bare Cu(111), surface Cu atom (bonded to 9 Cu, and to F of the adsorbate; 0.1 Å above the adsorbate-free surface's top heavy atom) beside intact adsorbed AlMe2F, coverage 1.14 per nm² by RPBE ΔSCF on r²SCAN+rVV10 geometries (remark: its lab check passed, but had no case like this) => Cu 2p3/2 BE (vs. EF, one-point calibration to experiment) 932.46 eV, copper 2p3/2 core-electron binding energy shift (ΔCEBE) from the same level in the substrate -0.35 eV